DFT results

Formula & Space group & Theory & Result \\
\hline
ZnPt$_{6}$Y & P4/mmm & r2SCAN & shear modulus G 71.5 GPa; E 192 GPa; Poisson coefficient 0.34; mass density 17.2 g/cm³; B 207 GPa; A^U 0.41 \\
InPS$_{4}$ & P2$_{1}$/c & r2SCAN+rVV10 & In-site V$_{zz}$ 11.8 ×10²¹ V/m²; In quadrupolar asymmetry parameter η$_{Q}$ 0.35; In quadrupolar coupling magnitude 221 MHz; max. NQR freq. (In) 36.5 MHz; P-site V$_{zz}$ 0.64 ×10²¹ V/m²; P quadrupolar asymmetry parameter η$_{Q}$ 0.21 \\
BaSc$_{2}$O$_{7}$B$_{2}$ & R32 & r2SCAN & occupation n_2p per O atom 5.0; centre of gravity of the occupied O 2p states with respect to the top of the valence band -2.23 eV \\
Sn$_{2}$Pt$_{4}$La & I4/mcm & r2SCAN & calculated band gap with SOC 0.00 eV \\